Calculated properties

Mg substituting for Zn adjacent to W substituting for In in InGaZnO<sub>4</sub> [P2/m, no. 10] (Ga and Zn ordered in rows, charge +1, spin 1, on the In site with 6 O at a mean 2.19 Å, about C1 symmetry, nucleus: Mg with 5 O at 1.96 to 2.21 Å, part of the defect, 3.57 Å from the atom with the most spin) was studied in PBEsol on HSE06 geometries (remark: sensitive to the k-mesh), where its ²⁵Mg nuclear quadrupole coupling constant equals 3.35 MHz and its net unpaired spin inside the atomic Voronoi polyhedron equals 0.001 electrons.

Within r2SCAN on HSE06 geometries, Ti substituting for Mg adjacent to an O vacancy defect in MgO [Fm-3m, no. 225] (charge -1, spin 3/2, about C4v symmetry, nucleus: Mg with 5 O at 2.12 to 2.13 Å, 3.92 Å from the atom with the most spin) is found to have a ²⁵Mg nuclear quadrupole coupling constant of 0.28 MHz and a net unpaired spin inside the atomic Voronoi polyhedron of -0.061 electrons.

Al substituting for Ga adjacent to Mg substituting for Ga in monoclinic Ga<sub>2</sub>O<sub>3</sub> (charge 0, spin 1/2, on the Ga site with 6 O at a mean 2.00 Å and the Ga site with 6 O at a mean 2.00 Å, about C1 symmetry, nucleus: Mg with 6 O at 1.97 to 2.17 Å, part of the defect, 2.17 Å from the atom with the most spin) was studied in PBEsol on HSE06 geometries, where its ²⁵Mg nuclear quadrupole coupling constant equals 5.96 MHz and its net unpaired spin inside the atomic Voronoi polyhedron equals -0.004 electrons.

Within DD-PBE0 on HSE06 geometries, Mg substituting for Zr adjacent to Nb substituting for Zr in monoclinic ZrO<sub>2</sub> (charge -2, spin 1/2, about C1 symmetry, nucleus: Mg with 6 O at 2.04 to 2.28 Å, part of the defect, 3.16 Å from the atom with the most spin) is found to have a ²⁵Mg nuclear quadrupole coupling constant of 3.53 MHz and a net unpaired spin inside the atomic Voronoi polyhedron of 0.001 electrons.

Within r2SCAN on HSE06 geometries, Mg substituting for Ti adjacent to an O vacancy defect in tetragonal SrTiO<sub>3</sub> [I4/mcm, no. 140] (charge +1, spin 1/2, on the O site with 4 Sr and 2 Ti at a mean 2.49 Å, about C1 symmetry, nucleus: Mg with 5 O at 1.94 to 2.01 Å, part of the defect, 4.21 Å from the atom with the most spin) (remark: this charge is never the stable one; some of the distortion may be the host's own) is found to have a ²⁵Mg nuclear quadrupole coupling constant of 9.47 MHz and a net unpaired spin inside the atomic Voronoi polyhedron of 0.000 electrons.

Mg on C's site next to Sn on C's site in C [Fd-3m] (charge -1, spin 1/2, about C1 symmetry, nucleus: Mg with 9 C at 1.82 to 2.07 Å and 1 Sn at 2.30 Å, part of the defect, 1.82 Å from the atom with the most spin) was studied in r2SCAN on HSE06 geometries (remark: the sign means little, as η is near 1), where its ²⁵Mg nuclear quadrupole coupling constant equals -11.1 MHz.